Computed values

[r2SCAN] SrSnSiO5 (C2/c): electron effective mass = 0.44 mₑ
[r2SCAN] zinc tin phosphide (P-4m2): centre of gravity of the occupied P 3p states with respect to the top of the valence band = -2.93 eV
[r2SCAN] K2TiO2Se (C2/c): m_h* along b = 1.1 mₑ, valence-band hole effective mass at an angle of 3° to c = 1.6 mₑ
[r2SCAN] HfZrCu (Cmcm): small-sphere absorption in water over the 400–700 nm range = 13 μm²/μm³, small-sphere absorption in water over the 700–1350 nm range = 4.8 μm²/μm³
[r2SCAN+U+rVV10] Tl3Co2Br8 (P-1): first-neighbor distance r(Co–Br) = 2.38 angstrom, first-neighbor distance r(Tl–Br) = 3.01 angstrom
[r2SCAN] Pd2Au3In2 (C2/m): shear modulus = 28.2 GPa, Young's modulus = 78.9 GPa, Poisson's ratio ν = 0.40, ρ = 13.9 g/cm³, B = 129 GPa, universal anisotropy index A^U = 1.3
[r2SCAN] CuSnAs (P3m1): D(E_F) = 0.23 per eV per atom
[r2SCAN+rVV10] C9H20Br5N (I-4): heat of formation = -0.2 eV atom⁻¹
[r2SCAN] Sr3Ag2Au9 (Immm): imaginary part of the interband dielectric function at 3 eV = 7.2, imaginary part of the interband dielectric function at 5 eV = 4.7
[r2SCAN+U+rVV10] CsKMn2Br6 (C2/c): bromine 4p occupation number per atom = 5.7, centre of gravity of the occupied Br 4p states with respect to the top of the valence band = -1.26 eV
[r2SCAN] Nb4VRu5 (P4/mmm): average net Bader charge per Nb atom = 1.10 e, average net Bader charge per V atom = 1.15 e, average net Bader charge per Ru atom = -1.11 e
[r2SCAN] TiV2Mo (Immm): heat of formation = 0.0 eV atom⁻¹
[r2SCAN] LaYPdPt (Amm2): second-order elastic constant C44 = 24.1 GPa, second-order elastic constant C55 = 38.0 GPa, second-order elastic constant C66 = 32.7 GPa
[HSE06] Rb6BrCl5 (C2/m): theoretical minimum direct band gap = 6.03 eV, theoretical electronic band gap E_g with SOC included = 5.91 eV, theoretical direct band gap with SOC = 5.91 eV
[r2SCAN] YAgCr2O8 (I-4): shear modulus = 40.1 GPa, Young's modulus = 107 GPa, Poisson's ratio ν = 0.33, ρ = 4.94 g/cm³, B = 105 GPa, universal anisotropy index A^U = 0.16
[r2SCAN+U] MgHfV2O6 (P1): second-order elastic constant C11 = 323 GPa, second-order elastic constant C12 = 156 GPa, second-order elastic constant C13 = 123 GPa, second-order elastic constant C22 = 322 GPa, second-order elastic constant C23 = 126 GPa, second-order elastic constant C33 = 277 GPa
[r2SCAN] Y2CuGa2 (C2/m): D(E_F) = 0.44 per eV per atom
[r2SCAN] Sc5Pt6Sn (Immm): second-order elastic constant C11 = 218 GPa, second-order elastic constant C12 = 123 GPa, second-order elastic constant C13 = 104 GPa, second-order elastic constant C22 = 180 GPa, second-order elastic constant C23 = 134 GPa, second-order elastic constant C33 = 193 GPa
[r2SCAN+rVV10] Rb3Bi2ScSe6 (C2/m): theoretical E_gap = 2.0 eV
[r2SCAN+rVV10 shifted to the HSE06 gap] K3Nb2S11 (C2/c): zero-frequency electronic refractive index = 2.33, clamped-ion dielectric permittivity ε(∞) = 5.43, n at 589 nm = 2.56, optical anisotropy Δn in the long-wavelength limit = 0.107, birefringence at a wavelength of 589 nm = 0.207, direct optical absorption onset E_onset at 1 μm⁻¹ = 2.35 eV
[r2SCAN+rVV10 shifted to the HSE06 gap] KEuPS4 (Pnma): zero-frequency electronic refractive index = 2.09, clamped-ion dielectric permittivity ε(∞) = 4.37, n at 589 nm = 2.22, optical anisotropy Δn in the long-wavelength limit = 0.055, birefringence at a wavelength of 589 nm = 0.121, direct optical absorption onset E_onset at 1 μm⁻¹ = 2.32 eV
[r2SCAN+rVV10] Gd2TeSe2 (Immm), 155Gd Mössbauer spectroscopy: δ(Gd) relative to the SmPd3 source = 0.54 mm/s, Gd quadrupole coupling constant = 0.76 mm/s, main component V_zz of the EFG tensor at Gd = 1.74 ×10²¹ V/m², η_Q(Gd) = 0.62
[r2SCAN] LiBaMnS3 (P21/m): size of the Ba NMR quadrupolar coupling C_Q = 60.7 MHz, highest ν_NQR(Ba) = 30.4 MHz, main component V_zz of the EFG tensor at Mn = -3.84 ×10²¹ V/m², η_Q(Mn) = 0.11, size of the Mn NMR quadrupolar coupling C_Q = 30.7 MHz, highest ν_NQR(Mn) = 9.18 MHz
[r2SCAN] TiNbSb (I4/mmm): incompressibility = 111 GPa
[r2SCAN+rVV10] K3P2 (C2/c): net spin moment = 0.2 μB/atom
[HSE06] bismuth tungstate (Aea2): theoretical E_gap = 3.3 eV
[r2SCAN] Sr2Rh4Sn3Sb (P-4m2): incompressibility = 100 GPa
[r2SCAN] MnNi4Ge (C2/m): atomic volume = 11 Å^3/atom
[r2SCAN] Cs4V2O3(SO4)4 (P-1): electron DOS mass m_de = 24 mₑ, effective density of states in the conduction band at 300 K = 2.9e+21 per cm³, energy of the next conduction band above the lowest one = 0.00 eV, m_dh* = 24 mₑ, effective density of states for holes at T = 300 K = 2.9e+21 per cm³, energy separation between the two highest valence bands = 0.00 eV
[r2SCAN] ZrNi4Ag (F-43m): L* (CIELAB colour) = 82, a* (CIELAB colour) = 3, CIE 1976 b* coordinate = 9, C* value in CIELAB color space = 9
[r2SCAN+rVV10] C10H9IO2S (P-1): average net Bader charge per C atom = 0.03 e, average net Bader charge per H atom = 0.07 e, average net Bader charge per O atom = -1.25 e, average net Bader charge per S atom = 1.38 e, average net Bader charge per I atom = 0.15 e
[r2SCAN] TmO(OH) (P21/m): electron DOS mass m_de = 0.45 mₑ, effective density of states in the conduction band at 300 K = 7.6e+18 per cm³, energy of the next conduction band above the lowest one = 0.53 eV, hole mass = 1.5 mₑ, m_dh* = 2.5 mₑ, effective density of states for holes at T = 300 K = 9.7e+19 per cm³